Computed values

Compound, Case, Method, Remark, Result
a-HfO₂ with 6.7 F/nm², "bis(ethylcyclopentadienyl)ruthenium adsorbed on a full inhibitor layer of aniline (bound by aniline → aniline*; 3.3 per nm²), less one molecule per cell,, 1.19 nm² surface unit cell", transition-state theory on ωB97M-V//r2SCAN+rVV10, not checked against measurements; one patch of a glass that a learned potential made; the slab has a lower form; with estimated vibrations, Arrhenius activation energy of molecular desorption (250 °C) 1.12 eV; log10 of the rate constant of molecular desorption in s⁻¹ (150 °C) 4.9; log10 of the rate constant of molecular desorption in s⁻¹ (250 °C) 7.4; log10 of the rate constant of molecular desorption in s⁻¹ (350 °C) 9.2
TiN(111) + 1 ML O (next-layer N sites) + 1/3 ML H (on O), "(1-ethyl-1,4-cyclohexadiene)(ethylbenzene)ruthenium adsorbed, 0.93 nm² surface unit cell", r2SCAN+rVV10, crowded by its periodic images, "change in the cell's dipole moment on adsorption (positive if its positive end points outward) 0.01 e Å; change in work function on adsorption -0.02 eV; zero-point correction to the adsorption energy 0.02 eV; harmonic entropy of adsorption (250 °C, 1 bar) -204 J/(mol K)"